clean RuAl(110), F atom (bonded to B, and to Ru of the surface; one of 2 alike) of intact adsorbed BF3, 1.00 nm⁻² coverage; r2SCAN+rVV10; F-B bond distance: 1.38 Å; F–Ru bond length to the surface: 2.41 Å; height h above the top non-H atom of the adsorbate-free slab: 2.5 Å
amorphous HfO2 with 6.7 OH groups/nm², F atom (bonded to B, and to Hf of the surface) of intact adsorbed BF3, 0.84 nm⁻² coverage; r2SCAN+rVV10 (remark: one small patch, and a learned potential made the glass; a bond of the surface opens); F-B bond distance: 1.49 Å; F–Hf bond length to the surface: 2.28 Å; height h above the top non-H atom of the adsorbate-free slab: -1.1 Å
Si(100)-(2×1), with one F on each dimer atom, surface F atom (bonded to B of the adsorbate; 0.5 Å above the adsorbate-free surface's top heavy atom) beside reacted BCl3 (split into BCl2F (with F from the slab, with no bond to the surface) and Cl (on Si)), coverage 0.85 per nm²; r2SCAN+rVV10 (remark: other products may be lower); d(F–B_ads): 1.32 Å
Ru(0001)-(2×2) with 0.25 ML of O in hcp sites, F atom (bonded to B; one of 2 alike) of intact adsorbed BF3, 0.99 nm⁻² coverage; r2SCAN+rVV10; F-B bond distance: 1.35 Å; height h above the top non-H atom of the adsorbate-free slab: 2.1 Å
bare Mo(110), F atom (bonded to B, and to Mo of the surface; one of 3 alike) of intact adsorbed BF3, coverage 0.89 per nm²; r2SCAN+rVV10; F-B bond distance: 1.41 Å; F–Mo bond length to the surface: 2.33 Å; height h above the top non-H atom of the adsorbate-free slab: 2.4 Å
clean C54-TiSi2(001) slab, F atom (bonded to B, and to Ti of the surface; one of 2 alike) of intact adsorbed BF3, 0.64 nm⁻² coverage; r2SCAN+rVV10 (remark: the thin slab distorts; the surface is metastable, as it has a lower form); F-B bond distance: 1.49 Å; F–Ti bond length to the surface: 2.20 Å; height h above the top non-H atom of the adsorbate-free slab: 2.0 Å
low-cristobalite SiO2 (101) facet carrying trimethylsilyloxy groups at 2.4/nm² and OH at 2.4/nm², F atom (bonded to B; one of 3 alike) of intact adsorbed BF3, 0.61 nm⁻² coverage; r2SCAN+rVV10 (remark: one of several forms of this termination); F-B bond distance: 1.35 Å; height h above the top non-H atom of the adsorbate-free slab: -0.9 Å
wurtzite GaN (P63mc), B on Ga's site next to F on N's site, charge 0, C3v symmetry; PBEsol at r2SCAN's lattice; F-B bond distance at the defect site: 1.450 Å
p(2×2)-O/Ir(111) (0.25 ML, fcc hollow), F atom (bonded to B, and to Ir of the surface) of intact adsorbed BF3, 0.98 nm⁻² coverage; r2SCAN+rVV10 (remark: a bond of the surface opens); F-B bond distance: 1.52 Å; F–Ir bond length to the surface: 2.13 Å; height h above the top non-H atom of the adsorbate-free slab: 0.9 Å
bare (010) surface of NiSi (space group Pnma, b < a and b < c), F atom (in BF2; bonded to B; one of 2 alike) of reacted BF3 (split into BF2 (on Si) and F (on Si)), 0.89 nm⁻² coverage; r2SCAN+rVV10 (remark: the thin slab distorts; the surface is metastable, as it has a lower form; other products may be lower); F-B bond distance: 1.32 Å; height h above the top non-H atom of the adsorbate-free slab: 2.5 Å